Calculated properties

Task: estimate the r2SCAN+rVV10 result for an unsupported 10-cation-layer HfO₂ (110) slab cleaved from the monoclinic P21/c phase (adsorbate-free) (remark: the same calculation in HSE06 missed its lab check; the k-mesh can miss a band edge).
Answer: ionisation potential from the bulk valence band maximum averaged over the two faces 6.21 eV

Q: What does one-shot HSE06 on r2SCAN+rVV10 orbitals and geometries give for a vacuum-separated Hf₀.₅Zr₀.₅O₂ (110) slab containing 6 cation planes and constructed from the tetragonal structure (space group P42/nmc) (indexing cell: 3.6 × 3.6 × 5.2 Å, cation order: alternating Hf/Zr planes, H₂O coverage: 2 per 26 Å² cell on each face) (remark: this method missed its lab check; it may have no barrier to the lower form; sensitive to the arrangement of H; only metastable; the k-mesh can miss a band edge)?
A: The ionisation potential from the bulk valence band maximum averaged over the two faces is 6.75 eV.